First-principles data

PBEsol (partly with r2SCAN force constants) + T-matrix and Boltzmann transport predicts that a Cr substitutional on C in 4H-silicon carbide (polytype 4H, cubic-like (k) C position, uncharged defect, 2 unpaired e⁻, Cr displaced on relaxation to an interstitial-like position next to the vacated site, directional mean) (remark: the same calculation in r2SCAN missed its lab check; leaves out scattering by the defect's spin or reorientation; from a small supercell, whose images affect the defect strongly) has a defect density threshold for 10% suppression of κph at room temperature of 1.9e+18 per cm³ and a defect density threshold for 50% suppression of κph at room temperature of 3.5e+19 per cm³.